Computed values

solute Re at a Σ = 3 (110) twist boundary in BCC Mo, one solute atom per 0.84 nm² / r²SCAN (remark: only its sign was checked against measurements) / change in ideal work of separation per segregant atom, Rice-Wang thermodynamic model, segregant remaining at its as-fractured site (negative if embrittling) 0.15 eV / ΔW_sep (solute at its as-cleaved surface site) 0.03 J/m²
interstitial F at the Σ5 (310)[001] symmetric tilt grain boundary in NiAl with the CsCl structure, one solute atom per 0.78 nm² / RPBE (remark: not checked against measurements) / Rice-Wang ΔW_sep per solute, most favorable free-surface site on either side of the fracture (< 0 embrittling) -2.70 eV
Ti on the Si site at the (110) twin boundary in MnP-type NiSi, one solute atom per 0.68 nm² / RPBE (remark: not checked against measurements; the fracture surfaces are metastable) / Rice-Wang ΔW_sep per solute, most favorable free-surface site on either side of the fracture (< 0 embrittling) 0.38 eV
interstitial O at the Si-terminated NiSi2(111) ∥ Ta-terminated WC-prototype TaN(0001) coincidence interface, one solute atom per 0.88 nm², matched at 7:12 surface cells, rotated by 10.9°, TaN strained by -1% and -1% / GGA-PBEsol (remark: the same calculation in r2SCAN missed its lab check; an idealized interface, with no sites tried inside the TaN; the conductor would break within itself first) / Rice-Wang change in work of separation per solute atom, solute on the TaN fracture surface (negative if embrittling) -2.49 eV